BaCaSn2O6 (Pmn21), (010) surface, ending in 2 O over BaSn2O, from the bulk band edges by DFT (r2SCAN) → IP 6.17 eV
SrCaGe<sub>2</sub> (#26), (010)-oriented surface, CaGe-terminated, with SrGe beneath by DFT (r2SCAN) → surface relaxation Δz of the outer Ca atoms (relative to the slab center, outward positive) 0.07 Å, surface relaxation Δz of the outer Ge atoms (relative to the slab center, outward positive) -0.12 Å
K<sub>4</sub>ZnBi<sub>2</sub> (#20), (010)-oriented surface, terminated by half a plane of K, with K<sub>2</sub>Zn beneath, from the bulk band edges by r2SCAN+rVV10 → electron affinity χ 1.59 eV
Y2Ru3Ir (P63/mmc), (0001) surface, ending in half a plane of Ir over Y by DFT (r2SCAN) → surface energy per unit area 2.07 J/m^2
CuAu-ordered CuInS2 (P-4m2), In on S's site by r2SCAN with HSE06 band edges → full width at half maximum of the emission band at 300 K for hole capture at charge 0 0.23 eV
PdGeSeS<sub>2</sub> (#12), palladium antisite on the germanium site (Pd<sub>Ge</sub>), in the growth limit that most favours this defect by r2SCAN+rVV10 with HSE06 band edges → ΔE<sub>f</sub>(q = +2) with the Fermi energy at the VBM 2.15 eV, ΔE<sub>f</sub>(q = +1) with the Fermi energy at the VBM 2.00 eV, ΔE<sub>f</sub>(q = 0) with the Fermi energy at the VBM 2.28 eV, ΔE<sub>f</sub>(q = -1) with the Fermi energy at the VBM 3.28 eV, ΔE<sub>f</sub>(q = -2) with the Fermi energy at the VBM 5.03 eV, ΔE<sub>f</sub>(q = -3) with the Fermi energy at the VBM 7.76 eV
Sc<sub>2</sub>Se<sub>3</sub> (#12), cobalt-for-scandium substitution (Co<sub>Sc</sub>), 4g site at (0, 0.33, 0) by r2SCAN with HSE06 band edges → (−/0) level relative to the valence band maximum 0.59 eV, (−/0) level's depth below the conduction band minimum 0.81 eV, (2−/−) level relative to the valence band maximum 1.14 eV, (2−/−) level's depth below the conduction band minimum 0.26 eV
ZnGe<sub>0.5</sub>Si<sub>0.5</sub>As<sub>2</sub> (#122), random mixed crystal by hybrid DFT (HSE06) → calculated band gap 1.50 eV